First-principles data

## gas-phase reaction Y(OMe)3 + NH3 → Y(NH2)(OMe)2 + MeOH
transition-state theory on ωB97M(2)//ωB97M-V results
remark: not checked against measurements; the saddle lies below the separated products; the reactants first form a complex; the barrier from the reactants' complex may be much higher
log10 of the pseudo-first-order rate constant in s⁻¹ at 100 Pa of co-reactant and 200 °C: -1.2
log10 of the pseudo-first-order rate constant in s⁻¹ at 100 Pa of co-reactant and 300 °C: 0.3
log10 of the pseudo-first-order rate constant in s⁻¹ at 100 Pa of co-reactant and 400 °C: 1.5

## gas-phase reaction Ga(iPr-amd)3 + H2O → Ga(OH)(iPr-amd)2 + HiPr-amd, iPr-amd: N,N'-diisopropylacetamidinato
transition-state theory on ωB97M-V//PBE0-D3(BJ) results
remark: not checked against measurements; the barrier from the reactants' complex may be much higher
log10 of the pseudo-first-order rate constant in s⁻¹ at 100 Pa of co-reactant and 200 °C: -1.6
log10 of the pseudo-first-order rate constant in s⁻¹ at 100 Pa of co-reactant and 300 °C: -1.0
log10 of the pseudo-first-order rate constant in s⁻¹ at 100 Pa of co-reactant and 400 °C: -0.5